Computed values

GFN1-xTB (tight binding) run on ordered AlAs0.8P0.2 (No. 82) finished: elastic stiffness constant C44 = 40.88 GPa, ν_VRH = 0.307, Vickers hardness H_V from an empirical formula = 4.548 GPa, longitudinal sound speed in the polycrystalline material = 5.493 km s⁻¹, isotropic aggregate V_S = 2.899 km s⁻¹, Debye temperature derived from elastic moduli = 346.6 K
PET-OMat-S (machine-learned potential) run on La3Ga (No. 123) finished: elastic stiffness constant C44 = 28.24 GPa, ν_VRH = 0.279, longitudinal sound speed in the polycrystalline material = 3.047 km s⁻¹, isotropic aggregate V_S = 1.688 km s⁻¹, Debye temperature derived from elastic moduli = 176.6 K
PET-OMat-S (machine-learned potential) run on NbFeAs (No. 189) (remark: not the ground state) finished: elastic stiffness constant C44 = 87.00 GPa, ν_VRH = 0.294, longitudinal sound speed in the polycrystalline material = 5.391 km s⁻¹, isotropic aggregate V_S = 2.912 km s⁻¹, Debye temperature derived from elastic moduli = 398.4 K
SevenNet-l3i5 (machine-learned potential) run on BaNbAs2 (P63/mmc) finished: elastic stiffness constant C44 = 43.98 GPa, ν_VRH = 0.327, longitudinal sound speed in the polycrystalline material = 3.944 km s⁻¹, isotropic aggregate V_S = 1.998 km s⁻¹, Debye temperature derived from elastic moduli = 226.0 K
SevenNet-l3i5 (machine-learned potential) run on CaAg6Sn2 (No. 123) (remark: doubtful: it relaxed to a cell whose proportions differ from the given one's by over 8%) finished: elastic stiffness constant C44 = 18.82 GPa, ν_VRH = 0.389, longitudinal sound speed in the polycrystalline material = 3.173 km s⁻¹, isotropic aggregate V_S = 1.351 km s⁻¹, Debye temperature derived from elastic moduli = 162.5 K
PET-OMAD-S (machine-learned potential) run on TaRuGe (No. 187) finished: elastic stiffness constant C44 = 56.72 GPa, ν_VRH = 0.346, longitudinal sound speed in the polycrystalline material = 4.957 km s⁻¹, isotropic aggregate V_S = 2.403 km s⁻¹, Debye temperature derived from elastic moduli = 325.7 K
PET-OMAD-S (machine-learned potential) run on TlGeSbBr6 (P312) finished: elastic stiffness constant C44 = 6.95 GPa, ν_VRH = 0.356, longitudinal sound speed in the polycrystalline material = 2.189 km s⁻¹, isotropic aggregate V_S = 1.034 km s⁻¹, Debye temperature derived from elastic moduli = 106.0 K
MACE-MPA-0 (machine-learned potential) run on Nb2Co2GaBi (I-42d) finished: elastic stiffness constant C44 = 68.60 GPa, ν_VRH = 0.317, longitudinal sound speed in the polycrystalline material = 5.380 km s⁻¹, isotropic aggregate V_S = 2.786 km s⁻¹, Debye temperature derived from elastic moduli = 359.1 K
MACE-MPA-0 (machine-learned potential) run on CrFe2Co (I-4m2) finished: elastic stiffness constant C44 = 126.3 GPa, ν_VRH = 0.293
PET-OMat-S+D3(BJ) (machine-learned potential) run on TiGeO4 (I41/amd), on the lattice of ZrGeO4 finished: elastic stiffness constant C44 = 12.65 GPa, ν_VRH = 0.366, longitudinal sound speed in the polycrystalline material = 5.926 km s⁻¹, isotropic aggregate V_S = 2.723 km s⁻¹, Debye temperature derived from elastic moduli = 400.1 K
PET-OMat-S (machine-learned potential) run on Cr3Al4 (No. 139) finished: elastic stiffness constant C44 = 126.5 GPa, ν_VRH = 0.252, longitudinal sound speed in the polycrystalline material = 7.348 km s⁻¹, isotropic aggregate V_S = 4.229 km s⁻¹, Debye temperature derived from elastic moduli = 586.1 K
GGA-PBEsol run on ordered Hg0.5Cd0.5Te (No. 186) finished: elastic stiffness constant C44 = 11.64 GPa, ν_VRH = 0.353, longitudinal sound speed in the polycrystalline material = 2.948 km s⁻¹, isotropic aggregate V_S = 1.406 km s⁻¹, Debye temperature derived from elastic moduli = 144.7 K
MACE-MPA-0 (machine-learned potential) run on Ru4CuAl3 (No. 123) finished: elastic stiffness constant C44 = 121.9 GPa, maximum phonon frequency at Γ (simulation cell) = 307.1 cm-1, ν_VRH = 0.271, longitudinal sound speed in the polycrystalline material = 6.355 km s⁻¹, isotropic aggregate V_S = 3.560 km s⁻¹, Debye temperature derived from elastic moduli = 496.0 K
GGA-PBEsol run on ZrCo2Zn (Fm-3m) finished: elastic stiffness constant C44 = 97.65 GPa, ν_VRH = 0.314, longitudinal sound speed in the polycrystalline material = 5.706 km s⁻¹, isotropic aggregate V_S = 2.971 km s⁻¹, Debye temperature derived from elastic moduli = 419.5 K
PET-MAD-S 1.6 (machine-learned potential) run on InCuGaF6 (No. 149) finished: elastic stiffness constant C44 = 24.82 GPa, ν_VRH = 0.380, longitudinal sound speed in the polycrystalline material = 3.912 km s⁻¹, isotropic aggregate V_S = 1.720 km s⁻¹, Debye temperature derived from elastic moduli = 241.5 K
PET-MAD-S 1.6+D3(BJ) (machine-learned potential) run on MgCdHg2Te4 (No. 121) finished: elastic stiffness constant C44 = 17.43 GPa, ν_VRH = 0.375, longitudinal sound speed in the polycrystalline material = 2.951 km s⁻¹, isotropic aggregate V_S = 1.322 km s⁻¹, Debye temperature derived from elastic moduli = 136.6 K
PET-MAD-S 1.6 (machine-learned potential) run on Au2CuSnTe4 (No. 121) finished: elastic stiffness constant C44 = 21.81 GPa, ν_VRH = 0.384, longitudinal sound speed in the polycrystalline material = 3.111 km s⁻¹, isotropic aggregate V_S = 1.349 km s⁻¹, Debye temperature derived from elastic moduli = 145.4 K
SevenNet-0 (machine-learned potential) run on Li3SbSSe3 (No. 160) finished: elastic stiffness constant C44 = 5.70 GPa, ν_VRH = 0.228, longitudinal sound speed in the polycrystalline material = 2.125 km s⁻¹, isotropic aggregate V_S = 1.262 km s⁻¹, Debye temperature derived from elastic moduli = 131.1 K
MACE-MPA-0 (machine-learned potential) run on Fe2Pt5Zn (I4/mmm) finished: elastic stiffness constant C44 = 97.32 GPa, ν_VRH = 0.342, longitudinal sound speed in the polycrystalline material = 4.338 km s⁻¹, isotropic aggregate V_S = 2.126 km s⁻¹, Debye temperature derived from elastic moduli = 290.5 K
PET-OMAD-S+D3(BJ) (machine-learned potential) run on ordered In0.8Ga0.2N (No. 119) finished: elastic stiffness constant C44 = 77.76 GPa, ν_VRH = 0.331, Vickers hardness H_V from an empirical formula = 8.364 GPa, longitudinal sound speed in the polycrystalline material = 5.623 km s⁻¹, isotropic aggregate V_S = 2.827 km s⁻¹, Debye temperature derived from elastic moduli = 388.4 K
PET-OMat-S (machine-learned potential) run on L10 FeNi2Ga (I4/mmm) finished: elastic stiffness constant C44 = 89.44 GPa, ν_VRH = 0.342, longitudinal sound speed in the polycrystalline material = 5.278 km s⁻¹, isotropic aggregate V_S = 2.587 km s⁻¹, Debye temperature derived from elastic moduli = 380.7 K
rigid-ion Morse (force field) run on AlFeO3 (No. 167) finished: elastic stiffness constant C44 = 97.36 GPa, ν_VRH = 0.288, longitudinal sound speed in the polycrystalline material = 8.556 km s⁻¹, isotropic aggregate V_S = 4.672 km s⁻¹, Debye temperature derived from elastic moduli = 735.1 K
MACE-MPA-0 (machine-learned potential) run on Pt2NiAuAl6 (No. 156) finished: elastic stiffness constant C44 = 70.05 GPa, ν_VRH = 0.298, longitudinal sound speed in the polycrystalline material = 5.253 km s⁻¹, isotropic aggregate V_S = 2.817 km s⁻¹, Debye temperature derived from elastic moduli = 372.6 K
MACE-MPA-0 (machine-learned potential) run on Ti5Ge3O (No. 193) finished: elastic stiffness constant C44 = 82.87 GPa, ν_VRH = 0.289, longitudinal sound speed in the polycrystalline material = 6.767 km s⁻¹, isotropic aggregate V_S = 3.687 km s⁻¹, Debye temperature derived from elastic moduli = 502.6 K
PET-OMat-S (machine-learned potential) run on HgS (R3m) finished: elastic stiffness constant C44 = 14.01 GPa, ν_VRH = 0.350, longitudinal sound speed in the polycrystalline material = 3.138 km s⁻¹, isotropic aggregate V_S = 1.507 km s⁻¹, Debye temperature derived from elastic moduli = 168.2 K; vs measured: HgS (cinnabar, P3121): longitudinal speed of sound 2.4 km/s, transverse speed of sound 1.27 km/s; HgS (phase not stated): Debye temperature 152 K (calorimetric, extrapolated to 0 K)
SevenNet-0 (machine-learned potential) run on Sm2ZnSi (P4/mmm) finished: elastic stiffness constant C44 = 26.65 GPa, ν_VRH = 0.375, longitudinal sound speed in the polycrystalline material = 3.439 km s⁻¹, isotropic aggregate V_S = 1.539 km s⁻¹, Debye temperature derived from elastic moduli = 180.9 K
SevenNet-0 (machine-learned potential) run on Mg2CdZn2O5 (No. 119) finished: elastic stiffness constant C44 = 53.81 GPa, ν_VRH = 0.362, longitudinal sound speed in the polycrystalline material = 5.890 km s⁻¹, isotropic aggregate V_S = 2.742 km s⁻¹, Debye temperature derived from elastic moduli = 388.9 K
PET-OMAD-S (machine-learned potential) run on BaIn6Pb2 (No. 123) (remark: doubtful: it relaxed to a cell whose proportions differ from the given one's by over 8%) finished: elastic stiffness constant C44 = 4.21 GPa, ν_VRH = 0.428, longitudinal sound speed in the polycrystalline material = 2.298 km s⁻¹, isotropic aggregate V_S = 0.814 km s⁻¹, Debye temperature derived from elastic moduli = 88.86 K
rev-vdW-DF2 run on Al2NP (R3m) finished: elastic stiffness constant C44 = 51.58 GPa, ν_VRH = 0.277, Vickers hardness H_V from an empirical formula = 8.814 GPa, longitudinal sound speed in the polycrystalline material = 8.362 km s⁻¹, isotropic aggregate V_S = 4.642 km s⁻¹, Debye temperature derived from elastic moduli = 621.9 K
SevenNet-l3i5 (machine-learned potential) run on NaLiHfTeO6 (No. 146) finished: elastic stiffness constant C44 = 11.04 GPa, ν_VRH = 0.323, longitudinal sound speed in the polycrystalline material = 4.139 km s⁻¹, isotropic aggregate V_S = 2.116 km s⁻¹, Debye temperature derived from elastic moduli = 301.1 K
MACE-MPA-0 (machine-learned potential) run on Co2VGeSi2 (No. 123) finished: elastic stiffness constant C44 = 45.96 GPa, ν_VRH = 0.395, longitudinal sound speed in the polycrystalline material = 6.255 km s⁻¹, isotropic aggregate V_S = 2.611 km s⁻¹, Debye temperature derived from elastic moduli = 387.9 K
rigid-ion Morse (force field) run on CuAlO2 (No. 160) finished: elastic stiffness constant C44 = 36.78 GPa, ν_VRH = 0.396, longitudinal sound speed in the polycrystalline material = 6.993 km s⁻¹, isotropic aggregate V_S = 2.902 km s⁻¹, Debye temperature derived from elastic moduli = 464.0 K